Simulation summary

HSE run on CuMgP2Y [P3m1], (11-20) slab, t_film = 8.0 Å finished: ionization potential = 4.30 eV